Calculated properties

1. SrCa2Cl6 [P-31m, #162]: HSE06, on the structure from r²SCAN+rVV10, of the electrons alone, at long wavelengths birefringence in HSE06 0.019, refractive index in HSE06 1.609
2. NaCd(SCN)3 [P6_3/m, #176]: HSE06, on the structure from r²SCAN, of the electrons alone, at long wavelengths birefringence in HSE06 0.017, refractive index in HSE06 1.518
3. NaB2AsO6 [R-3]: HSE06, on the structure from r²SCAN, of the electrons alone, at long wavelengths birefringence in HSE06 0.201, refractive index in HSE06 1.697
4. strontium squarate [I-4m2, #119]: HSE06, on the structure from r²SCAN, of the electrons alone, at long wavelengths birefringence in HSE06 0.392, refractive index in HSE06 1.695
5. HgGaF4 [P-1, #2]: HSE06, on the structure from r²SCAN, of the electrons alone, at long wavelengths birefringence in HSE06 0.238, refractive index in HSE06 1.654
6. cristobalite-type phosphorus oxynitride [I2_12_12_1, #24]: HSE06, on the structure from r²SCAN, of the electrons alone, at long wavelengths birefringence in HSE06 0.133, refractive index in HSE06 1.725
7. zinc hypophosphite [Pmma, #51]: HSE06, on the structure from r²SCAN, of the electrons alone, at long wavelengths birefringence in HSE06 0.003, refractive index in HSE06 1.591
8. matlockite-type lanthanum oxychloride: HSE06, on the structure from r²SCAN, of the electrons alone, at long wavelengths birefringence in HSE06 0.050, refractive index in HSE06 1.967